Relaxed structures from a DFT study of the reaction AlCl3* → AlCl2* + Cl* on Al/Sc-terminated Al3Sc(111) precovered with 2.5 Me-amd per nm²

They can include metastable forms and reference structures, such as a clean host or a free molecule. Learned potentials proposed many of the starting structures, and made any amorphous part.

A slab (Al84C20H45N10Sc28), relaxed in rev-vdW-DF2 with the first 56 atoms held:
187
Lattice="15.3199 0 0 -7.66 13.2674 0 0 0 25" pbc="T T F"
Sc 0 0 6
Al 7.66 0 6
Al 2.736 0.948 6
Al 10.396 0.948 6
Sc 5.471 1.895 6
Al 13.131 1.895 6
Al 0.547 2.843 6
Al 8.207 2.843 6
Al 3.283 3.791 6
Sc 10.943 3.791 6
Al -1.641 4.738 6
Al 6.019 4.738 6
Sc 1.094 5.686 6
Al 8.754 5.686 6
Al -3.83 6.634 6
Al 3.83 6.634 6
Al -1.094 7.581 6
Sc 6.566 7.581 6
Al 1.641 8.529 6
Al 9.301 8.529 6
Sc -3.283 9.477 6
Al 4.377 9.477 6
Al -0.547 10.424 6
Al 7.113 10.424 6
Al -5.471 11.372 6
Sc 2.189 11.372 6
Al -2.736 12.32 6
Al 4.924 12.32 6
Al 6.019 0.316 8.364
Al 13.678 0.316 8.364
Al 1.094 1.264 8.364
Sc 8.754 1.264 8.364
Al 3.83 2.211 8.364
Al 11.49 2.211 8.364
Sc -1.094 3.159 8.364
Al 6.566 3.159 8.364
Al 1.641 4.107 8.364
Al 9.301 4.107 8.364
Sc 4.377 5.054 8.364
Al 12.037 5.054 8.364
Al -0.547 6.002 8.364
Al 7.113 6.002 8.364
Al 2.189 6.95 8.364
Sc 9.848 6.95 8.364
Al -2.736 7.897 8.364
Al 4.924 7.897 8.364
Sc 0 8.845 8.364
Al 7.66 8.845 8.364
Al -4.924 9.793 8.364
Al 2.736 9.793 8.364
Al -2.189 10.74 8.364
Sc 5.471 10.74 8.364
Al 0.547 11.688 8.364
Al 8.207 11.688 8.364
Sc -4.377 12.636 8.364
Al 3.283 12.636 8.364
Al 4.387 0.604 10.746
Sc 12.061 0.649 10.735
Al 9.846 2.541 10.704
Al 12.619 3.503 10.697
Al -0.016 4.434 10.722
Al 10.374 5.4 10.707
Sc -2.209 6.317 10.748
Al 0.519 7.273 10.719
Al -4.413 8.209 10.694
Sc 3.27 8.232 10.728
Al -1.635 9.129 10.694
Al 6.034 9.175 10.742
Al -3.838 11.101 10.719
Al 3.842 11.059 10.726
Al 7.106 1.585 10.769
Sc 2.177 2.528 10.761
Al 4.916 3.461 10.755
Al 2.764 5.38 10.752
Al 5.446 6.303 10.799
Al 8.209 7.275 10.774
Al 1.07 10.061 10.822
Sc 8.755 10.159 10.812
Sc -1.071 12.004 10.756
Al 6.588 12.031 10.776
Al -6.052 12.972 10.753
Al 1.633 12.979 10.803
Al -0.559 1.64 10.874
Sc 7.648 4.425 11.014
Sc 10.964 3.848 12.941
Sc -3.31 9.426 12.943
Al 2.799 0.778 12.977
Al 10.422 1.078 13.024
Sc 1.083 5.701 13.005
Al 9.376 8.516 13.029
Al 4.945 12.185 12.984
Al 3.289 3.825 13.114
Sc 6.643 7.533 13.146
Al 4.582 9.446 13.07
Al -0.683 10.315 13.099
Sc 2.218 11.331 13.137
Al -2.781 12.212 13.098
Sc 5.485 1.829 13.241
Al 13.08 2.042 13.196
Al 0.526 2.972 13.235
Al 11.479 6.622 13.227
Al 3.769 6.691 13.155
Al -1.112 7.576 13.218
Sc -0.047 0.108 13.31
Al -1.631 4.736 13.259
Al 5.896 4.69 13.346
Al 1.588 8.452 13.316
Al 0.044 13.239 13.268
Al 8.835 5.689 13.391
Al 8.286 2.754 13.482
Al 7.141 10.432 13.499
Al -5.447 11.357 13.515
N 1.685 9.841 14.694
N 0.839 12.155 14.698
C 0.46 10.71 14.795
N 13.646 1.146 14.994
N 0.541 1.802 15.002
H 11.73 0.299 15.133
H 2.585 2.234 15.132
N 7.999 6.466 15.135
N 5.985 5.274 15.269
N 6.045 1.883 15.42
N 8.124 2.894 15.436
H 9.949 7.198 15.422
H 4.303 0.73 15.477
H 10.003 3.815 15.516
N 7.344 10.781 15.48
N -5.673 11.141 15.508
H 4.354 4.033 15.642
H 5.258 10.856 15.566
H -3.625 11.511 15.641
H 9.221 0.587 15.695
C -0.566 1.454 15.69
H 3.283 8.882 15.665
C 12.48 0.754 15.796
C 1.741 2.046 15.812
C 6.858 6.132 15.795
C 2.409 9.503 15.928
C 1.291 12.813 15.929
C 8.988 7.194 15.952
H -0.738 9.344 15.983
C -0.402 10.393 16.014
H -1.296 11.038 16.015
C 7.073 2.39 16.101
C 4.834 4.909 16.098
H 4.074 5.711 16.142
H 8.706 8.248 16.12
C 5.016 1.183 16.184
C 9.24 3.42 16.208
C 6.102 10.656 16.243
C 8.5 10.908 16.154
H 12.017 1.633 16.278
C -4.45 11.216 16.305
H 2 1.171 16.431
H 2.18 12.33 16.375
H 1.628 2.94 16.451
H 2.786 10.389 16.468
H 12.735 0.008 16.563
H 1.784 8.915 16.627
H 5.953 9.638 16.649
H -4.177 10.239 16.748
H 0.498 12.833 16.701
H 5.43 0.356 16.791
H 9.724 2.648 16.838
H 4.44 1.854 16.851
H 8.95 4.261 16.863
H 9.146 6.697 16.925
H 0.135 10.553 16.967
H 5.142 4.644 17.123
C 6.557 6.749 17.144
H 6.041 11.377 17.076
H -4.516 11.96 17.119
C -0.571 1.368 17.197
H 5.485 6.968 17.233
H 7.112 7.678 17.302
H 14.782 0.318 17.531
H 13.824 1.807 17.595
H 0.277 1.892 17.643
C 7.109 2.395 17.612
C 8.535 10.752 17.66
H 7.89 1.711 17.983
H 7.366 3.397 17.986
H 6.821 6.06 17.965
H 9.358 10.085 17.952
H 6.157 2.098 18.06
H 7.605 10.34 18.061
H -6.595 11.717 18.158
